Computed values

compound  case  method  remark  result
amorphous Ga-Zn oxide (Ga:Zn = 1:1)  O atom (bonded to 2 Ga and 2 Zn; 3.50 Å from the defect) at interstitial H (charge -1; as a hydroxyl; nearest metals Zn at 2.3 Å, Zn at 2.5 Å, Zn at 2.6 Å, Zn at 2.6 Å and Ga at 2.8 Å)  HSE06 on r2SCAN geometries  such values missed their lab check; a learned potential made the glass; metals trap two of the electrons  nuclear quadrupole coupling constant C_Q of ¹⁷O 3.54 MHz
the reaction Ru(tmm)(CO)3* → Ru(tmm)(CO)2* + CO* on Ru(10-15) precovered with 2.4 tmm per nm²  1.69 nm² cell, tmm: trimethylenemethane  harmonic transition-state theory on r2SCAN+rVV10//rev-vdW-DF2  the same calculation in rev-vdW-DF2 missed its lab check on clean surfaces' barriers; may be too fast, as any rise to the separated fragments isn't counted  common logarithm of the reaction probability per surface collision from the gas phase at 300 °C, layer blocking not included 0.0